Computed values

compound	symmetry	system	expt.	method	remark	result
molybdenum(IV) sulfide (MoS$_2$)	-	two-dimensional crystal	-	PET-MAD-S 1.6 (machine-learned potential)	-	frequency of the lowest Γ-point optical mode (negative values denote imaginary frequencies) 260.4 cm⁻¹
B2 cobalt aluminide	Pm$\bar{3}$m, no. 221	cell parameters taken from CoFe	-	LDA (VWN)	-	net magnetic moment μ 0.00 μ_B/atom
HfZr2SnO8	C222	on the lattice of HfZr2TiO8	-	HSE06	-	calculated minimum direct band gap 6.066 eV
orthorhombic TaReMo$_2$P$_4$	Pmm2, no. 25	ε$_{biax}$ = -1% in the (001) plane	-	PBEsol	-	electronic density of states near the Fermi level (within about 0.2 eV) 0.357 states/eV per atom
cubic YHg	Pm$\bar{3}$m, no. 221	-	a = 3.677 Å (CsCl type)	PBEsol	-	calculated density 9.761 g/cc; average nearest-neighbor distance 3.174 Å; unit-cell parameter a 3.666 Å; mean distance d$_{avg}$ of the 8 nearest atoms from the Hg site 3.174 Å
orthorhombic Pb$_2$ZrSnO$_6$	Pmm2, no. 25	-	-	LDA	-	unit-cell parameter a 4.074 Å; b-axis lattice constant 8.111 Å; lattice constant c 4.161 Å; calculated density 8.701 g/cc; average nearest-neighbor distance 2.114 Å; shortest interatomic distance involving Pb 2.516 Å
rhombohedral LaAlSc$_2$O$_6$	R32, no. 155	-	-	MACE-MPA-0 (machine-learned potential)	-	G$_{Hill}$ 51.50 GPa; E$_{Hill}$ 137.2 GPa; C$_{11}$ 255.9 GPa; C$_{12}$ 137.0 GPa; C$_{13}$ 75.71 GPa; C$_{33}$ 177.3 GPa
hexagonal ScAlN$_2$	P$\bar{6}$m2, no. 187	-	-	LDA	-	frequency of the lowest Γ-point optical mode (negative values denote imaginary frequencies) -56.22 cm⁻¹; mean high-frequency relative permittivity 6.185
NaBiTiSnO6	R3	-3% uniaxial strain along [11-20], other dimensions held	-	PBEsol	-	m$_e$* 0.70 m_0
CuPt-ordered InGaSb$_2$	R3m, no. 160	-	-	PBE	-	cell volume per atom 33.3 Å³/atom
monoclinic Sc$_2$AlN$_3$	C2/m, no. 12	cell parameters taken from Sc$_2$GaN$_3$	-	PBE	-	average nearest-neighbor distance 2.179 Å; mean distance d$_{avg}$ of the 6 nearest atoms from the Al site 2.167 Å
Si5GeN8	Pm	-2.4% biaxial strain in the (100) plane, other dimensions held	-	AM05	-	directional harmonic mean hole mass ⟨1/m$_h$*⟩⁻¹ 1.039 m_0
tetragonal BaPd$_2$Ge$_2$	I4/mmm, no. 139	under an applied pressure of 8 GPa	-	r²SCAN	-	electronic density of states near the Fermi level (within about 0.2 eV) 0.681 states/eV per atom
lead(II) selenide (PbSe)	-	two-dimensional crystal, biaxial strain ε$_∥$ = -2%	-	GFN1-xTB (tight binding)	without LO-TO splitting	highest-frequency Γ mode without LO–TO splitting 198 cm⁻¹
trigonal Cd$_2$Zn$_2$S$_3$Se	P3m1, no. 156	ε$_{biax}$ = +1% in the (0001) plane	-	PBEsol+D3(BJ)	-	calculated minimum direct band gap 0.723 eV
monoclinic SnSi$_2$Ge$_3$	Cm, no. 8	Imm2-ordered	-	GFN1-xTB (tight binding)	-	cell volume per atom 24.4 Å³/atom
hexagonal MgCu$_2$HfO$_4$	P$\bar{6}$m2, no. 187	-	-	PET-OMat-S (machine-learned potential)	-	G$_{Hill}$ 25.50 GPa; E$_{Hill}$ 71.87 GPa; C$_{11}$ 164.7 GPa; C$_{12}$ 132.0 GPa; C$_{13}$ 95.78 GPa; C$_{33}$ 211.4 GPa
rhombohedral InNbO$_3$	R32, no. 155	-	-	PBE	-	calculated band gap 0.00 eV
orthorhombic TaWO$_4$	Cmmm, no. 65	ε$_{biax}$ = +1% in the (001) plane	-	WC	-	electronic density of states near the Fermi level (within about 0.2 eV) 0.437 states/eV per atom
rhombohedral GdTaP$_2$Cl$_2$	R$\bar{3}$m, no. 166	-	-	r²SCAN	-	net magnetic moment μ 1.17 μ_B/atom
Hf4AuCu	C2/m	-	-	PBE	-	unit-cell parameter a 11.88 Å; b-axis lattice constant 3.219 Å; lattice constant c 6.433 Å; calculated density 13.66 g/cc; average nearest-neighbor distance 2.903 Å; conventional unit cell angle β 105.6 °
monoclinic Y$_2$ScInN$_4$	P2/m, no. 10	-2.4% biaxial (001) strain at constant perpendicular cell length	-	PBEsol	-	m$_e$* 0.24 m_0
rhombohedral Mg$_2$TiSiO$_6$	R3, no. 146	-	-	SevenNet-0 (machine-learned potential)	-	G$_{Hill}$ 83.36 GPa; E$_{Hill}$ 214.6 GPa; C$_{11}$ 319.9 GPa; C$_{12}$ 138.8 GPa; C$_{13}$ 82.96 GPa; C$_{33}$ 278.2 GPa
tetragonal K$_4$SrSe$_2$F$_2$	P4/mmm, no. 123	uniaxially strained by +2.4% along [001], zero transverse strain	-	PBE+D3(BJ)	-	average nearest-neighbor distance 2.766 Å; shortest K–X distance (X in the first shell) 2.518 Å; longest K bond length in the first coordination shell 2.518 Å